Calculated properties

compound  symmetry  functional  result
ZrTi2Ni2Pd2As4  Pm  r2SCAN  partial DOS of Zr 4d states at E_F per eV and Zr atom 0.16; partial DOS of Ti 3d states at E_F per eV and Ti atom 0.33; partial DOS of Ni 3d states at E_F per eV and Ni atom 0.15; partial DOS of Pd 4d states at E_F per eV and Pd atom 0.073; partial DOS of As 4s states at E_F per eV and As atom 0.003; partial DOS of As 4p states at E_F per eV and As atom 0.063
LaNi2Ir  R3m  r2SCAN  partial DOS of La 5d states at E_F per eV and La atom 0.48; partial DOS of La 4f states at E_F per eV and La atom 0.043; partial DOS of Ni 3d states at E_F per eV and Ni atom 0.55; partial DOS of Ir 5d states at E_F per eV and Ir atom 0.65
Pt3Ga  P4/mbm, #127  r2SCAN  partial DOS of Pt 5d states at E_F per eV and Pt atom 0.63; partial DOS of Ga 4s states at E_F per eV and Ga atom 0.080; partial DOS of Ga 4p states at E_F per eV and Ga atom 0.076
Sc2Fe3Si5  P4/mnc, #128  r2SCAN  partial DOS of Sc 3d states at E_F per eV and Sc atom 0.35; partial DOS of Fe 3d states at E_F per eV and Fe atom 0.69; partial DOS of Si 3p states at E_F per eV and Si atom 0.12
RuPdGaAl  Pmmm, #47  r2SCAN  partial DOS of Ru 4d states at E_F per eV and Ru atom 0.46; partial DOS of Pd 4d states at E_F per eV and Pd atom 0.20; partial DOS of Ga 4s states at E_F per eV and Ga atom 0.012; partial DOS of Ga 4p states at E_F per eV and Ga atom 0.16; partial DOS of Al 3p states at E_F per eV and Al atom 0.16
CaZn  Cmcm, #63  r2SCAN  partial DOS of Ca 3d states at E_F per eV and Ca atom 0.74; partial DOS of Zn 3d states at E_F per eV and Zn atom 0.005
V8Mo3  C2/m, #12  r2SCAN  partial DOS of V 3d states at E_F per eV and V atom 1.21; partial DOS of Mo 4d states at E_F per eV and Mo atom 0.48
ZrIn5  Cm  r2SCAN  partial DOS of Zr 4d states at E_F per eV and Zr atom 0.98; partial DOS of In 5s states at E_F per eV and In atom 0.098; partial DOS of In 5p states at E_F per eV and In atom 0.26
MgIn2Bi2  Cm, #8  r²SCAN+rVV10  partial DOS of In 5s states at E_F per eV and In atom 0.12; partial DOS of In 5p states at E_F per eV and In atom 0.11; partial DOS of Bi 6s states at E_F per eV and Bi atom 0.023; partial DOS of Bi 6p states at E_F per eV and Bi atom 0.28
Y3Mg2Rh3Zn  Amm2, #38  r2SCAN  partial DOS of Y 4d states at E_F per eV and Y atom 0.66; partial DOS of Rh 4d states at E_F per eV and Rh atom 0.29; partial DOS of Zn 3d states at E_F per eV and Zn atom 0.008
Ti4AuC2Bi  P-6m2  r2SCAN  partial DOS of Ti 3d states at E_F per eV and Ti atom 0.91; partial DOS of Au 5d states at E_F per eV and Au atom 0.10; partial DOS of C 2p states at E_F per eV and C atom 0.076; partial DOS of Bi 6s states at E_F per eV and Bi atom 0.018; partial DOS of Bi 6p states at E_F per eV and Bi atom 0.18
Ru2Rh5Pt5  C2/m, #12  r2SCAN  partial DOS of Ru 4d states at E_F per eV and Ru atom 1.34; partial DOS of Rh 4d states at E_F per eV and Rh atom 1.31; partial DOS of Pt 5d states at E_F per eV and Pt atom 0.88
BaAg2SiTe4  I222, #23  r²SCAN+rVV10  partial DOS of Ag 4d states at E_F per eV and Ag atom 0.007; partial DOS of Ba 5d states at E_F per eV and Ba atom 0.019; partial DOS of Si 3p states at E_F per eV and Si atom 0.001; partial DOS of Te 5s states at E_F per eV and Te atom 0.00; partial DOS of Te 5p states at E_F per eV and Te atom 0.021
CuCdF6  R-3, #148  r2SCAN  partial DOS of Cu 3d states at E_F per eV and Cu atom 0.48; partial DOS of Cd 4d states at E_F per eV and Cd atom 0.061; partial DOS of F 2p states at E_F per eV and F atom 0.18
Mg2NbIn4  I4/mmm, #139  r2SCAN  partial DOS of Nb 4d states at E_F per eV and Nb atom 1.21; partial DOS of In 5s states at E_F per eV and In atom 0.072; partial DOS of In 5p states at E_F per eV and In atom 0.37
Cs2Li2VTe4  C222, #21  r²SCAN+rVV10  partial DOS of V 3d states at E_F per eV and V atom 0.93; partial DOS of Te 5s states at E_F per eV and Te atom 0.001; partial DOS of Te 5p states at E_F per eV and Te atom 0.13
Ba3Ru2IrO9  R-3m, #166  r2SCAN  partial DOS of Ba 5d states at E_F per eV and Ba atom 0.024; partial DOS of Ru 4d states at E_F per eV and Ru atom 0.68; partial DOS of Ir 5d states at E_F per eV and Ir atom 0.42; partial DOS of O 2p states at E_F per eV and O atom 0.11
Sr2Ni3PdSb4  P-4m2, #115  r2SCAN  partial DOS of Sr 4d states at E_F per eV and Sr atom 0.35; partial DOS of Ni 3d states at E_F per eV and Ni atom 0.71; partial DOS of Pd 4d states at E_F per eV and Pd atom 0.37; partial DOS of Sb 5s states at E_F per eV and Sb atom 0.063; partial DOS of Sb 5p states at E_F per eV and Sb atom 0.44
In5SnBi  P4/mmm, #123  r2SCAN  partial DOS of In 5s states at E_F per eV and In atom 0.14; partial DOS of In 5p states at E_F per eV and In atom 0.26; partial DOS of Sn 5s states at E_F per eV and Sn atom 0.064; partial DOS of Sn 5p states at E_F per eV and Sn atom 0.52; partial DOS of Bi 6s states at E_F per eV and Bi atom 0.039; partial DOS of Bi 6p states at E_F per eV and Bi atom 0.55
Ni7P3  R-3  r2SCAN  partial DOS of Ni 3d states at E_F per eV and Ni atom 0.42; partial DOS of P 3p states at E_F per eV and P atom 0.27
Ba6Au2HI3  C2/m, #12  r²SCAN+rVV10  partial DOS of Ba 5d states at E_F per eV and Ba atom 0.15; partial DOS of Au 5d states at E_F per eV and Au atom 0.004; partial DOS of H 1s states at E_F per eV and H atom 0.003; partial DOS of I 5p states at E_F per eV and I atom 0.011
Mn2Pd5In  Pbam, #55  r2SCAN  partial DOS of Mn 3d states at E_F per eV and Mn atom 0.12; partial DOS of Pd 4d states at E_F per eV and Pd atom 0.12; partial DOS of In 5s states at E_F per eV and In atom 0.065; partial DOS of In 5p states at E_F per eV and In atom 0.30
RbMnPaS3  Cmcm, #63  r²SCAN+rVV10  partial DOS of Mn 3d states at E_F per eV and Mn atom 0.092; partial DOS of Pa 6d states at E_F per eV and Pa atom 0.047; partial DOS of Pa 5f states at E_F per eV and Pa atom 0.51; partial DOS of S 3p states at E_F per eV and S atom 0.003
WMo2NiB3  Cmcm, #63  r2SCAN  partial DOS of W 5d states at E_F per eV and W atom 0.38; partial DOS of Mo 4d states at E_F per eV and Mo atom 0.58; partial DOS of Ni 3d states at E_F per eV and Ni atom 0.43; partial DOS of B 2p states at E_F per eV and B atom 0.080
HgCd4O5  I4/m, #87  r2SCAN  partial DOS of Hg 5d states at E_F per eV and Hg atom 0.088; partial DOS of Cd 4d states at E_F per eV and Cd atom 0.008; partial DOS of O 2p states at E_F per eV and O atom 0.11
Fe2NbGe  Fm-3m, #225  r2SCAN  partial DOS of Fe 3d states at E_F per eV and Fe atom 0.40; partial DOS of Nb 4d states at E_F per eV and Nb atom 0.16; partial DOS of Ge 4s states at E_F per eV and Ge atom 0.009; partial DOS of Ge 4p states at E_F per eV and Ge atom 0.11
Hf4MnGa3  Pmm2, #25  r2SCAN  partial DOS of Hf 5d states at E_F per eV and Hf atom 0.81; partial DOS of Mn 3d states at E_F per eV and Mn atom 0.56; partial DOS of Ga 4s states at E_F per eV and Ga atom 0.008; partial DOS of Ga 4p states at E_F per eV and Ga atom 0.19
Ca2Ir  C2/m, #12  r2SCAN  partial DOS of Ca 3d states at E_F per eV and Ca atom 0.19; partial DOS of Ir 5d states at E_F per eV and Ir atom 0.17
Pd2ZrTe3  P2_1/m, #11  r²SCAN+rVV10  partial DOS of Pd 4d states at E_F per eV and Pd atom 0.59; partial DOS of Zr 4d states at E_F per eV and Zr atom 0.54; partial DOS of Te 5s states at E_F per eV and Te atom 0.013; partial DOS of Te 5p states at E_F per eV and Te atom 0.67
Li2Mg8Ni  C2/m, #12  r2SCAN  partial DOS of Ni 3d states at E_F per eV and Ni atom 0.41
Ba3Ni7B2  R-3m  r2SCAN  partial DOS of Ba 5d states at E_F per eV and Ba atom 0.26; partial DOS of Ni 3d states at E_F per eV and Ni atom 0.37; partial DOS of B 2p states at E_F per eV and B atom 0.31
FeRh4Al3  P4/mmm, #123  r2SCAN  partial DOS of Fe 3d states at E_F per eV and Fe atom 0.47; partial DOS of Rh 4d states at E_F per eV and Rh atom 0.28; partial DOS of Al 3p states at E_F per eV and Al atom 0.092